DFT results

Calculations on Ba replacing K (Ba_K) in K2ZnF4 in I4/mmm, no. 139 with r2SCAN, against HSE06's band edges yield a depth of the impurity donor level below the bottom of the conduction band of 0.78 eV and an energy separation between the deepest defect level and the nearest band edge of 0.78 eV.